First-principles data

- AsPRu [Pmn2_1]: r2SCAN (remark: signs depend on the cell's orientation) r33^el 1.70 pm/V, r13^el 0.50 pm/V, r23^el 0.21 pm/V, r51^el 0.43 pm/V, r42^el 0.23 pm/V
- AgBS2 [I-42d]: r2SCAN (remark: signs depend on the cell's orientation) r41^el -1.34 pm/V, r63^el -1.22 pm/V
- ABW-type AlO4RbSi: r2SCAN (remark: signs depend on the cell's orientation) r23^el -0.31 pm/V, r42^el -0.31 pm/V, r13^el 0.00 pm/V, r33^el 0.18 pm/V, r51^el 0.00 pm/V
- AsO8Sc2V [I-4m2]: r2SCAN (remark: signs depend on the cell's orientation) r13^el -0.32 pm/V, r51^el -0.27 pm/V
- zinc telluride [P6_3mc]: r2SCAN and r2SCAN+rVV10 (remark: signs depend on the cell's orientation) r33^el -3.96 pm/V, r13^el 1.85 pm/V, r51^el 1.84 pm/V
- ordered Ga0.5Al0.5N [Pmc2_1]: r2SCAN (remark: signs depend on the cell's orientation) r33^el 0.01 pm/V, r13^el 0.14 pm/V, r23^el 0.21 pm/V, r51^el 0.14 pm/V, r42^el 0.20 pm/V
- Ca2AsPO7 [Cm]: r2SCAN (remark: signs depend on the cell's orientation) r31^el 0.02 pm/V, r62^el 0.06 pm/V, r21^el 0.06 pm/V, r23^el -0.01 pm/V, r53^el 0.02 pm/V, r11^el -0.62 pm/V
- FeZrTe [F-43m]: r2SCAN (remark: signs depend on the cell's orientation) r41^el 0.53 pm/V
- CuGeNd3S7 [P6_3]: r2SCAN (remark: signs depend on the cell's orientation) r33^el 0.07 pm/V, r13^el -0.30 pm/V, r51^el -0.32 pm/V, r41^el 0.00 pm/V
- GeS4Tl4 [Cc]: r2SCAN and r2SCAN+rVV10 (remark: signs depend on the cell's orientation) r11^el -1.68 pm/V, r42^el -0.45 pm/V, r31^el -0.32 pm/V, r51^el 0.27 pm/V, r33^el 0.71 pm/V, r13^el 0.23 pm/V
- Zr3TiO8 [I-42m]: r2SCAN (remark: signs depend on the cell's orientation) r41^el 0.05 pm/V, r63^el 0.05 pm/V
- Br4NbOTl [C2]: r2SCAN and r2SCAN+rVV10 (remark: signs depend on the cell's orientation) r22^el 2.93 pm/V, r43^el 3.20 pm/V, r32^el 2.50 pm/V, r12^el 1.28 pm/V, r61^el 1.33 pm/V, r63^el -0.61 pm/V
- AgMg2GaS4 [I-42m]: r2SCAN (remark: signs depend on the cell's orientation) r63^el 0.64 pm/V, r41^el 0.68 pm/V
- Ag2BaGeS2Se2 [C2]: r2SCAN and r2SCAN+rVV10 (remark: signs depend on the cell's orientation) r32^el 1.33 pm/V, r12^el -1.51 pm/V, r43^el 1.23 pm/V, r61^el -1.30 pm/V, r41^el -0.20 pm/V, r63^el -0.07 pm/V
- Ag2Al2Te3S [C2]: r2SCAN and r2SCAN+rVV10 (remark: signs depend on the cell's orientation) r43^el -1.72 pm/V, r63^el -1.60 pm/V, r12^el 1.25 pm/V, r32^el -1.72 pm/V, r52^el -1.60 pm/V, r41^el -1.53 pm/V
- N3WY [Ama2]: r2SCAN (remark: signs depend on the cell's orientation) r23^el -1.43 pm/V, r42^el -1.43 pm/V, r33^el 0.00 pm/V, r51^el -0.63 pm/V, r13^el -0.55 pm/V
- O8SnZr3 [P-43m]: r2SCAN (remark: signs depend on the cell's orientation) r41^el 0.74 pm/V
- Mg4N12P6Te [I-43m]: r2SCAN (remark: signs depend on the cell's orientation) r41^el -0.75 pm/V
- CaLaAl3O7 [P21]: r2SCAN (remark: signs depend on the cell's orientation) r63^el 0.13 pm/V, r52^el 0.13 pm/V, r43^el 0.08 pm/V, r32^el 0.08 pm/V, r41^el 0.13 pm/V, r12^el -0.01 pm/V
- Li3NbO4 [Pmn21]: r2SCAN (remark: signs depend on the cell's orientation) r33^el -0.25 pm/V, r13^el 0.47 pm/V, r51^el 0.45 pm/V, r42^el 0.44 pm/V, r23^el 0.48 pm/V
- AlCa2InO5 [Cmc2_1]: r2SCAN (remark: signs depend on the cell's orientation) r33^el 0.11 pm/V, r13^el 0.21 pm/V, r23^el -0.26 pm/V, r42^el -0.27 pm/V, r51^el 0.23 pm/V
- chalcopyrite BeP2Si: r2SCAN (remark: signs depend on the cell's orientation) r63^el -1.07 pm/V, r41^el -1.06 pm/V
- CaO6SiTe [P312]: r2SCAN (remark: signs depend on the cell's orientation) r22^el 1.08 pm/V, r41^el 0.00 pm/V
- PdRuSb2Ti2 [I-42d]: r2SCAN (remark: signs depend on the cell's orientation) r63^el 0.28 pm/V, r41^el 0.28 pm/V
- BeS4Zn3 [R3m]: r2SCAN (remark: signs depend on the cell's orientation) r33^el 1.24 pm/V, r22^el 0.82 pm/V, r51^el -0.57 pm/V, r13^el -0.57 pm/V
- brushite (CaHPO4·2H2O): r2SCAN and r2SCAN+rVV10 (remark: signs depend on the cell's orientation) r33^el -0.43 pm/V, r51^el 0.28 pm/V, r42^el -0.18 pm/V, r31^el 0.04 pm/V, r13^el 0.28 pm/V, r11^el -0.01 pm/V
- B2O5SrZn [C2]: r2SCAN (remark: signs depend on the cell's orientation) r41^el 0.51 pm/V, r52^el 0.52 pm/V, r12^el -0.62 pm/V, r32^el -0.37 pm/V, r63^el 0.47 pm/V, r61^el -0.62 pm/V
- dicalcium aluminosilicate [P2_1]: r2SCAN (remark: signs depend on the cell's orientation) r43^el 0.08 pm/V, r52^el -0.10 pm/V, r12^el -0.07 pm/V, r32^el 0.08 pm/V, r63^el -0.10 pm/V, r41^el -0.10 pm/V
- AsTeSe2 [P1]: r2SCAN and r2SCAN+rVV10 (remark: signs depend on the cell's orientation) r11^el -4.38 pm/V, r12^el 0.01 pm/V, r62^el -3.00 pm/V, r53^el -0.02 pm/V, r21^el -2.28 pm/V, r52^el -0.59 pm/V
- BaTiTeO6 [P312]: r2SCAN (remark: signs depend on the cell's orientation) r22^el -0.92 pm/V, r41^el 0.00 pm/V
- BiGaO3 [Cm]: r2SCAN (remark: signs depend on the cell's orientation) r62^el 1.18 pm/V, r11^el 1.20 pm/V, r42^el -0.69 pm/V, r21^el 1.14 pm/V, r33^el -0.39 pm/V, r31^el -0.19 pm/V
- Ba2Ga2SiO7 [P21]: r2SCAN (remark: signs depend on the cell's orientation) r32^el -0.01 pm/V, r52^el -0.05 pm/V, r63^el -0.05 pm/V, r41^el -0.05 pm/V, r22^el 0.11 pm/V, r61^el 0.06 pm/V